{"formula": "SiH3CH3* → CH3* + SiH3* on NbSi2(10-12) with Si termination and a N(CH3)2 precoverage of 3.9 per nm²", "case": "supercell area of 1.53 nm²", "xc": "rev-vdW-DF2", "remark": "the surface itself rearranges; the layer rearranges into a higher form than its reference, and a lower one may exist", "C-Si distance in the transition state (breaking bond) [Å]": 2.24, "magnitude of the transition state's imaginary frequency (rigid slab) [cm-1]": 313, "net Bader charge on the adsorbate in the transition state [e]": -0.76, "zero-point correction to the forward barrier [eV]": -0.05}
{"formula": "reaction PtCl2(CO)2* → PtCl2(CO)* + CO* on Si-terminated PtSi(011) (axes b < a < c) precovered with 5.7 I per nm²", "case": "supercell area of 1.58 nm²", "xc": "rev-vdW-DF2", "remark": "this method missed its lab check on clean surfaces' barriers; the surface itself rearranges; it may split as it lands; the layer rearranges into a higher form than its reference, and a lower one may exist; getting through the layer probably has a higher barrier; only an estimate, as no saddle converged", "activation barrier from the adsorbed reactant [eV]": 1.36}